* adsorbate-free amorphous Al₂O₃, etch step Cl2(g) → Cl (on 1 Al) + Cl (on 1 O), with the surface's Al-O formed (Cl2 breaking its Cl-Cl bond), A_cell = 1.11 nm²: HSE06-D3(BJ)//r2SCAN+rVV10 (remark: not checked against measurements; one patch of a glass that a learned potential made) pre-reaction adsorption energy (negative = favorable) -0.54 eV, product energy relative to the separated reactants -0.26 eV
* (100) surface of β-ZrF₄, ligand transfer F* + SiCl4 → Cl* + SiFCl3, which hands Cl to a top Zr atom (originally bonded to 6 F; already with 2 Cl in place of as many F), 1.54 nm² slab cell: RPBE//r2SCAN+rVV10 (remark: not checked against measurements) pre-reaction adsorption energy, negative for a bound state 0.51 eV, reaction energy from the separated reactants to the adsorbed products, before desorption 1.53 eV
* clean GaAs(001) with the c(4×4)β reconstruction, reaction CCl4(g) → CCl3* + Cl* (dissociative adsorption) at the two atoms of one dimer (bare As and bare As), middle dimer in its block, cell area 1.28 nm²: HSE06-D3(BJ)//r2SCAN+rVV10 (remark: not checked against measurements) adsorption energy prior to reaction, negative for binding -0.55 eV, reaction energy from separated reactants to product -0.25 eV
* clean (1̄11) facet of monoclinic HfO₂, reaction SiCl4 → SiCl3* + Cl* (dissociative adsorption), in-plane supercell area 1.31 nm²: r2SCAN+rVV10 (remark: not checked against measurements) adsorption energy prior to reaction, negative for binding -1.80 eV, reaction energy from separated reactants to product -2.62 eV, energy of reaction from isolated reactants to product, at the best site identified -2.86 eV